* CsNbP2O8 [C2/m], neutral Cu interstitial, 36-atom cell: r2SCAN meta-GGA total spin moment per cell 1 Bohr magnetons, largest local magnetic moment (spin contribution) 0.251 Bohr magnetons
* SnHgS2 [P-3m1, #164]: HSE06 hybrid DFT calculated E_gap 0.49 eV
* ZrS (zirconium monosulfide) [P4/nmm, #129], bromine dopant on a sulfur site, 1 in 16: r2SCAN meta-GGA electronic density of states near the Fermi level (within about 0.4 eV) 0.549 states/eV per atom
* BaPdP [P-6m2, #187]: WC (remark: doubtful) electronic density of states near the Fermi level (within about 0.4 eV) 0.703 states/eV per atom
* TiRuIr2O8 [Imm2]: MACE-MPA-0 (machine-learned potential) arithmetic mean of the Voigt and Reuss shear moduli 69.86 GPa, Hill-averaged Young's modulus 191.2 GPa, frequency of the highest optical mode at Γ in the computed cell 678.9 1/cm, enthalpy of mixing ΔH_mix from the I41md end members RuIrO4 and TiIrO4 27.32 meV/atom, ν_VRH 0.368, longitudinal acoustic velocity (polycrystalline average) 6.340 km/s
* BaAu2SnSb [I-4m2, #119], neutral missing antimony atom, 25-atom cell: vdW-DF3-opt1 electronic density of states near the Fermi level (within about 0.4 eV) 0.469 states/eV per atom
* Rh3Pt5 [C2, #5]: r2SCAN meta-GGA unit-cell parameter a 5.494 Å, unit-cell parameter b 5.494 Å, length of lattice vector c 8.262 Å
* CoPdZnO4 [Imma, #74], aluminum dopant on a zinc site, 1 in 4: AM05 electronic density of states near the Fermi level (within about 0.4 eV) 0.572 states/eV per atom, electron spin polarization in an energy window around EF -27.51 %, total spin moment per cell 7.251 Bohr magnetons, largest local magnetic moment (spin contribution) 2.608 Bohr magnetons